Simulation summary

Cs2HgS2 [Pbam] | r2SCAN+rVV10 | V_zz at the Cs nucleus 8.14 ×10²¹ V/m² | asymmetry parameter η of the Cs EFG tensor 0.20 | Cs NQCC (absolute value) 0.675 MHz | max. NQR freq. (Cs) 0.144 MHz | V_zz at the S nucleus 15.9 ×10²¹ V/m² | asymmetry parameter η of the S EFG tensor 0.02
TiRh5Ga2 [#139] | r²SCAN | ħω_p (intraband, unscreened) 3.07 eV | minimum Drude plasma frequency over polarization directions 2.51 eV | energy of the lowest plasmon mode 20.84 eV | opaque-surface solar absorptance α_sol 37 % | daylight transmittance of a 10 nm film 11 % | energy width ΔE of the hyperbolic window 0.00 eV
MoFeSi [Pnma] | r²SCAN | 4d-projected electron count per Mo site in the occupied bands 5.5 | occupied Mo 4d band center relative to the Fermi level -3.01 eV | 3d-projected electron count per Fe site in the occupied bands 6.8 | occupied Fe 3d band center relative to the Fermi level -3.02 eV | 3p-projected electron count per Si site in the occupied bands 2.9 | occupied Si 3p band center relative to the Fermi level -4.52 eV
LaSc3Fe [#221] | r²SCAN | total magnetic moment per atom 0.00 μB per atom
Ni2ZrIn [Pmma] | r²SCAN | imaginary part of the dielectric constant due to interband transitions at 3 eV 15 | imaginary part of the dielectric constant due to interband transitions at 5 eV 8.1
C3H14FGe2InN2O7 [#2] | r2SCAN+rVV10 | valence-band density-of-states effective mass 13 mₑ | hole effective density of states (Nv) at room temperature 1.2e+21 cm^-3 | splitting of the top two valence bands 0.02 eV
Pd6PtAu3 [#55] | r²SCAN | size of the spin moment per platinum atom with spin-orbit interaction included 0.20 Bohr magnetons | spin contribution to the total magnetic moment with SOC 1.18 μB per formula unit
Ba2MgAg4Ga3 [#115] | r²SCAN | perceptual lightness L* 84 | CIELAB a* -3 | b* 7 | CIE 1976 a,b chroma 7
Ac3Mg2TaO9 [#164] | r2SCAN + spin-orbit coupling | energy separation of the spin-split valence bands 0.00 meV | VB spin-splitting coefficient α 0.00 eV Å | SOC-induced conduction-band spin splitting 0.00 meV | k-linear conduction-band spin-splitting coefficient 0.00 eV Å
RbCoCrF6 [#12] | HSE06 | calculated bandgap energy 3.74 eV
Hg2C2S3I4 [#14] | r2SCAN+rVV10 shifted to the HSE06 gap | static refractive index n(0) 2.38 | electronic part of the relative permittivity (ε_el) 5.67 | refractive index n (λ = 589 nm) 2.64 | optical birefringence (λ → ∞) 0.446 | birefringence at a wavelength of 589 nm 0.670 | direct-transition absorption onset at α = 1 × 10⁴ cm⁻¹ 2.58 eV
Hg4CdS5 [#156] | r2SCAN+rVV10 | Bader volume averaged over Hg sites 25.1 Å3 | Bader volume averaged over Cd sites 20.6 Å3 | Bader volume averaged over S sites 26.8 Å3
MgTiPd6 [#123] | r²SCAN | R(450 nm) 63 % | R(550 nm) 66 % | R(633 nm) 67 % | R(650 nm) 66 %
SrIn2I8 [#12] | r2SCAN+rVV10 | mean Bader charge on strontium atoms 1.55 e | mean Bader charge on indium atoms 1.15 e | mean Bader charge on iodine atoms -0.48 e
Na4Sc3CrO8 [#166] | r2SCAN+U | ΔH_f -2.94 eV/atom
Cs2S2O8 [#14] | r2SCAN shifted to the HSE06 gap | refractive index along the b axis at 589 nm 1.54 | principal index of refraction at λ = 589 nm with vibration direction 55° from c 1.54 | index of refraction at 20° to the a-axis for a wavelength of 589 nm 1.63
C8H8AgN3O3 [P-1] | r2SCAN+rVV10 | 24 component of the elastic stiffness tensor in Voigt notation -0.8 GPa | 25 component of the elastic stiffness tensor in Voigt notation -0.4 GPa | 26 component of the elastic stiffness tensor in Voigt notation -4.3 GPa | 34 component of the elastic stiffness tensor in Voigt notation 3.4 GPa | 35 component of the elastic stiffness tensor in Voigt notation 4.1 GPa | 36 component of the elastic stiffness tensor in Voigt notation -1.9 GPa
SnSbTeSe2 [#11] | r2SCAN+rVV10 | Bader volume averaged over Sn sites 21.4 Å3 | Bader volume averaged over Sb sites 23.0 Å3 | Bader volume averaged over Te sites 38.4 Å3 | Bader volume averaged over Se sites 35.3 Å3
Sr10Mg5W4MoO30 [#2] | r²SCAN | 5d-projected electron count per W site in the occupied bands 3.1 | VBM-referenced center of mass of the occupied W 5d partial DOS -4.17 eV | 4d-projected electron count per Mo site in the occupied bands 3.3 | VBM-referenced center of mass of the occupied Mo 4d partial DOS -4.18 eV | 2p-projected electron count per O site in the occupied bands 5.1 | VBM-referenced center of mass of the occupied O 2p partial DOS -2.05 eV
Ti4AlGeN2 [P-6m2] | r²SCAN | atomic volume 12.9 Å³ per atom
Y3RhSi3 [#62] | r²SCAN | V_zz at the Rh nucleus 1.71 ×10²¹ V/m² | asymmetry parameter η of the Rh EFG tensor 0.92
Zr3MnN [#63] | r²SCAN | atomic volume 17.3 Å³ per atom
GdAl [Cmcm] | r²SCAN | mean Bader charge on gadolinium atoms 1.08 e | mean Bader charge on aluminum atoms -1.08 e
Sc5HfAl6 [#71] | r²SCAN | perceptual lightness L* 82 | CIELAB a* -1 | b* 3 | CIE 1976 a,b chroma 4
ZnAlVO4 [#74] | r2SCAN+U | energy above the convex hull 20 meV/atom | mass per unit volume 4.89 g/cm^3
Na2PbCl6 [#148] | r2SCAN+rVV10 | atomic volume 26.0 Å³ per atom
C3HClS3 [#14] | HSE06 | calculated minimum vertical gap between the valence and conduction bands 3.02 eV | bandgap calculated with spin–orbit coupling (SOC) 3.02 eV
CuV2(P2O7)2 [#14] | r2SCAN+U | site-resolved magnetic moment (Cu) -0.68 Bohr magnetons | site-resolved magnetic moment (V) 1.52 Bohr magnetons
BaIn2As2O7 [#155] | r²SCAN | m_e* 1.40 mₑ
HfPt2Cu [#59] | r²SCAN | R(450 nm) 51 % | R(550 nm) 53 % | R(633 nm) 56 % | R(650 nm) 56 %
Ba5Ga2Bi5 [#12] | r2SCAN+rVV10 | occupied Bi 6s band center relative to the Fermi level -10.40 eV | 6p-projected electron count per Bi site in the occupied bands 4.2 | occupied Bi 6p band center relative to the Fermi level -1.75 eV
Sc6Rh5Pd [#71] | r²SCAN | reflectance dip wavelength 430 nm | R at the reflectance dip 27 %